Calculated properties

Cl4 Fr2 Sn1 in I4/mmm
functional: PET-MAD-S 1.6 (machine-learned potential)
volume: 38 Å³ per atom

wolframite-type ScTaO$_{4}$ in P2/c, +1% strain applied along the [100] axis
functional: r²SCAN
longest distance from Sc to its first shell of neighbours: 2.181 Å
mean transverse strain: -0.394 %

MgZn3O4 in Cmmm, -1.2% uniaxial strain along [100]
functional: PBEsol
volume: 10 Å³ per atom

Ca6S5Se in C2/m, at 2 GPa
functional: HISS
computed band gap: 3.7 eV

Cu3 In3 Se8 Si1 in P$\bar{4}$, constrained to the Cu$_{3}$Ga$_{3}$SiSe$_{8}$ lattice
functional: HSE06
lowest optical phonon at the zone centre (negative if imaginary): 46.17 cm⁻¹

Ga3 Ti1 Zn3 in R$\bar{3}$m
functional: r²SCAN
volume: 16 Å³ per atom

ZrTiZn4 in F-43m, +2.25% biaxial strain in the (001) plane
functional: r²SCAN
remark: without LO-TO splitting
highest zone-center phonon: 276 cm⁻¹

ordered Ge$_{0.75}$Si$_{0.25}$ in R3m, under biaxial strain of -1% in the (0001) plane
functional: HSE06
computed smallest direct gap: 1.277 eV
energy relative to the unstrained cell: 3.032 meV/atom
mean in-plane stress, positive in tension: -2.172 GPa

La3LuAg4O4 in I4mm
functional: PBEsol
volume: 20 Å³ per atom

Hg1 S6 Zn5 in P3m1
functional: HSE06
computed band gap: 2.0 eV

Mn4BC in I422
functional: HSE03
computed band gap: 0.0 eV

In4N3As in Pmm2
functional: LDA
density of states within about 0.2 eV of the Fermi level: 0.103 states/eV per atom

N1 Ti1 V1 in P3m1
functional: SOGGA
density of states within about 0.2 eV of the Fermi level: 0.415 states/eV per atom
mean Fermi velocity: 2.175 10⁵ m/s
Drude plasma energy (mean over directions): 2.130 eV
Drude plasma energy (in the basal plane): 2.022 eV
Drude plasma energy (along c): 2.331 eV
resistivity times mean free path, ρλ (mean over directions): 26.94 10⁻¹⁶ Ω m²

Al1 O2 S1 Y1 in P4mm
functional: PBEsol
volume: 14 Å³ per atom

V3Ta2WC6 in P4mm
functional: r²SCAN
density of states within about 0.4 eV of the Fermi level: 0.456 states/eV per atom

La1 Si2 Zn2 in P4/mmm
functional: PET-OMAD-S (machine-learned potential)
remark: without LO-TO splitting
highest zone-center phonon: 417 cm⁻¹

B2 Ba1 Hf1 O6 in R$\bar{3}$
functional: PBEsol
shear modulus (Hill average): 40.41 GPa
Young's modulus (Hill average): 106.6 GPa
elastic constant C11: 245.0 GPa
elastic constant C12: 76.32 GPa
elastic constant C13: 69.61 GPa

Mn1 Te1 in Cmc2$_{1}$, +2.4% [100] uniaxial strain, lateral dimensions fixed
functional: MACE-MPA-0 (machine-learned potential)
highest zone-centre vibration of the computed cell: 170.8 cm⁻¹

Au2 Br4 Cs1 Rb5 in C2/m, -1.5% (001) biaxial strain, out-of-plane dimension fixed
functional: r²SCAN
lowest optical phonon at the zone centre (negative if imaginary): 32.82 cm⁻¹
mean electronic relative permittivity: 2.834
long-wavelength refractive index (mean over directions): 1.683

ordered AuBr$_{0.5}$I$_{0.5}$ in P$\bar{4}$2$_{1}$m, +1% [110] uniaxial strain, lateral dimensions fixed
functional: PET-MAD-S 1.6+D3(BJ) (machine-learned potential)
remark: without LO-TO splitting
highest zone-center phonon: 228 cm⁻¹

Ba1 Ga1 Sc1 Te4 in P$\bar{4}$2m
functional: r²SCAN
static dielectric constant: 10

Al2 Ga1 In1 P4 in P$\bar{4}$m2
functional: PBEsol
computed smallest direct gap: 1.555 eV

IrNi2MgB in P4/mmm
functional: HSE06
volume: 12 Å³ per atom

As4 Cd1 Mg1 Si2 in I$\bar{4}$, +2.4% [110] uniaxial strain, lateral dimensions fixed
functional: rev-vdW-DF2
computed smallest direct gap: 0.896 eV